First-principles data

Q: What does r²SCAN+rVV10 give for the (001) surface of Ba3Ge2N2 (space group P21/m) (ending in BaGe over BaGe and, on the other side, ending in N over Ba)?
A: The γ_avg is 1.10 J/m^2 and the mean direction-averaged surface stress (tensile positive) is -0.3 N/m.

Task: estimate the r²SCAN+rVV10 with HSE06 band edges result for the point defect Mg_Pr in PrErH2Cl4 (space group P-6m2) (remark: further charges may be stable; 4f levels left out).
Answer: transition level ε(+1/-1) measured from the VBM 1.96 eV and transition level ε(+1/-1) measured down from the CBM 3.03 eV

Task: estimate the r2SCAN meta-GGA result for the (01-12) facet of Mg2NiCu3 (space group R-3m) (2 Cu termination above Mg).
Answer: vacuum work function 4.3 eV

Q: What does r²SCAN with HSE06 band edges give for the point defect V_S in HgBeS2 (space group I-42d) (remark: further charges may be stable)?
A: The transition level ε(+2/0) measured from the VBM is 0.98 eV, the transition level ε(+2/0) measured down from the CBM is 1.52 eV, the transition level ε(0/-2) measured from the VBM is 2.48 eV and the transition level ε(0/-2) measured down from the CBM is 0.02 eV.

Task: estimate the r²SCAN+rVV10 with HSE06 band edges result for the point defect Mg_Sc in ScInSe2 (space group R3m) (in the growth that favours it most).
Answer: defect formation energy with EF halfway between the VBM and CBM 0.06 eV

Task: estimate the r²SCAN+rVV10 result for dilute-limit As incorporation in hafnium pentatelluride (HfTe5) (space group Cmcm) (remark: it replaces Te; with a chemical potential of -0.03 eV for the replaced atom).
Answer: solution energy relative to the elemental solute 0.26 eV

Task: estimate the r2SCAN meta-GGA result for a neutral Sb vacancy in SbO(AsO4) (space group P212121) (Sb-rich).
Answer: formation energy without structural relaxation 14.52 eV and change in net magnetisation 1 μB

Task: estimate the r2SCAN meta-GGA result for the (010) facet of NbRhPt4 (space group Cmmm) (2 Pt termination above NbRh).
Answer: vacuum work function 4.9 eV

Q: What does HSE06 hybrid DFT give for the (100) surface of ScInO3 (space group Pnma) (ending in 2 O over O, from the bulk band edges)?
A: The ionization potential (IP) is 6.7 eV.

Task: estimate the r2SCAN meta-GGA result for dilute-limit Fe incorporation in silver (Ag) (remark: it replaces Ag).
Answer: solution energy relative to the elemental solute 1.25 eV, solution energy at the solubility limit 1.25 eV, solute misfit volume -3.4 Å³ per solute atom and μ_solute 3.2 μB

Q: What does r2SCAN meta-GGA give for the (013) facet of Sc3Mg4Al (space group Immm) (Sc termination above Sc and Mg and, on the other side, Sc termination above Mg)?
A: The γ_avg is 1.19 J/m^2 and the mean direction-averaged surface stress (tensile positive) is 1.3 N/m.

Q: What does r²SCAN with HSE06 band edges give for N on O's site in Ca4LaO(BO3)3 (space group Cm) (site 4b at 0.32 0.27 0.95, in the growth that favours it most)?
A: The formation energy at the VBM for charge state +2 is 1.88 eV, the formation energy at the VBM for charge state +1 is 1.44 eV, the formation energy at the VBM for charge state 0 is 2.16 eV and the formation energy at the VBM for charge state -1 is 4.68 eV.

Q: What does HSE06 hybrid DFT give for the (Hf_Y–Hf_Y) defect complex in bixbyite yttrium oxide?
A: The pair binding energy ((Hf_Y–Hf_Y)^{••} from Hf_Y^{•} + Hf_Y^{•}, isolated defects minus complex) is -0.31 eV, the pair binding energy ((Hf_Y–Hf_Y)^{•} from Hf_Y^{×} + Hf_Y^{•}, isolated defects minus complex) is -0.03 eV, the pair binding energy ((Hf_Y–Hf_Y)^{×} from Hf_Y^{×} + Hf_Y^{×}, isolated defects minus complex) is 0.14 eV and the pair binding energy ((Hf_Y–Hf_Y)′ from Hf_Y′ + Hf_Y^{×}, isolated defects minus complex) is 0.26 eV.

Task: estimate the r2SCAN meta-GGA result for the (010) facet of CrB-type YCo (Y termination above Co).
Answer: mean in-plane tensile surface stress 1.7 N/m

Measurements on SiO2 (phase not stated) find an electron affinity of 0.9 eV.
Q: What does r2SCAN meta-GGA give for the (111) surface of SiO2 (space group I-43m) (ending in half a plane of O over Si2O, from the bulk band edges)?
A: The electron affinity is 3.0 eV.

Task: estimate the r2SCAN meta-GGA result for the (10-1) facet of La4Co2Sn5 (space group C2/m) (Sn termination above La).
Answer: sphere-integrated magnetic moment of the topmost cobalt atoms 1.79 μB